DFT results

Mo2Co intermetallic (space group Fm-3m, #225) (at 8 GPa) was studied in DFT (PBEsol), where its density of states within about 0.2 eV of the Fermi level equals 1.226 states/eV per atom.
BaVO2S (space group Pmm2, #25) (+2.25% uniaxial strain along [010], other dimensions held) was studied in DFT (PBE), where its density of states within about 0.2 eV of the Fermi level equals 0.428 states/eV per atom, its spin polarisation near the Fermi level equals 89.34 %, its largest spin moment on one atom equals 0.925 μB and its uniaxial stress, positive in tension equals 2.269 GPa.
CuAuO2 (copper gold oxide) (space group R-3m, #166) (at 6 GPa) was studied in DFT (PBE), where its density of states within about 0.2 eV of the Fermi level equals 0.912 states/eV per atom and its mean Fermi velocity equals 2.686 10⁵ m/s.
Pt2InAs (platinum indium arsenide) (space group Pmn21, #31) was studied in PW91, where its density of states within about 0.2 eV of the Fermi level equals 0.288 states/eV per atom.